| compound | case | functional | remark | onset of the O K-edge absorption (where the cross-section reaches 0.25 Mb) [eV] | centroid of the O K-edge absorption (over 528 to 548 eV) [eV] | peak energy of the O K-edge absorption (1st of 4 peaks) [eV] | peak energy of the O K-edge absorption (2nd of 4 peaks) [eV] | peak energy of the O K-edge absorption (3rd of 4 peaks) [eV] | peak energy of the O K-edge absorption (4th of 4 peaks) [eV] |
|---|---|---|---|---|---|---|---|---|---|
| reduced-density amorphous InGaZnO4 (ρ = 5.53 g cm⁻³) | O atom (neighbours In at 2.08 Å (which has 4 O), In at 2.18 Å (5 O), In at 2.28 Å (6 O), In at 2.33 Å (5 O); 2.65 Å from the defect) at an O vacancy (charge +2; the missing O was bonded to 3 In and 1 Ga; nearest metals In at 1.7 Å, Ga at 2.5 Å, In at 2.5 Å, In at 2.6 Å and Zn at 3.0 Å), broadened by 1 eV, energy scale aligned to the experimental peak of ZnO | r2SCAN with half a core hole | such values missed their lab check; a learned potential made the glass; includes a lasting rearrangement of the glass | 531.32 | 538.15 | 532.8 | 535.1 | 537.4 | 546.7 |